Calculated properties

ordered Ge<sub>0.5</sub>Sn<sub>0.5</sub>C (space group #160), (11-20) surface, film thickness 5.1 Å by PBE => mean nearest-neighbour distance 1.746 Å, film thickness (nucleus to nucleus) 4.356 Å, minimum atomic pair distance r<sub>min</sub> 1.318 Å
BaTiNi<sub>2</sub>Sb<sub>2</sub> (space group #160), (11-20) surface, film thickness 6.4 Å by PBEsol => mean nearest-neighbour distance 2.515 Å, film thickness (nucleus to nucleus) 4.974 Å, minimum atomic pair distance r<sub>min</sub> 2.224 Å
Pd<sub>3</sub>Cu (space group #139), (100) surface, film thickness 5.7 Å by PBEsol => mean nearest-neighbour distance 2.642 Å, film thickness (nucleus to nucleus) 3.797 Å, minimum atomic pair distance r<sub>min</sub> 2.595 Å
Ge2SiC3 (space group Cm), (010) surface, 8.0 Å film by PBE => mean nearest-neighbour distance 1.731 Å, film thickness (nucleus to nucleus) 7.118 Å, minimum atomic pair distance r<sub>min</sub> 1.318 Å